DFT results

bare InP(110), recoil ejection of In from the surface, kick 25° from the outward normal at a random open azimuth to the In atom, which has 3 In-P bonds to the surface and lies 0.64 Å below the highest atom, 1.47 nm² cell at 0 K, one trajectory after a recoil of 6.631 eV / r2SCAN molecular dynamics / m(In) within the atomic spheres at t = 162.27 fs: 0.00 μ_B / m(In) within the atomic spheres at t = 199.83 fs: 0.01 μ_B / m(In) within the atomic spheres at t = 245.75 fs: 0.13 μ_B